Calculated properties

Compound & Case & Theory & Remark & Initial-state energy relative to the isolated neutral site and gas-phase HF [eV] & Energy of the transition state with respect to the neutral site plus free HF [eV] & Energy of the final state with respect to the neutral site plus free HF [eV] \\
\hline
O vacancy near the interface of a SiO$_2$ layer on the polar faces of GaN & 6.1 Å into the amorphous SiO2 from interface 1, the Ga face, (0001), of GaN against SiO2, total charge 0, reaction: Si-Si + HF → Si-F + H-Si & HISS & one path at one site in one model; may include a change elsewhere in the stack; not checked against measurements & -0.04 & 1.11 & -3.21 \\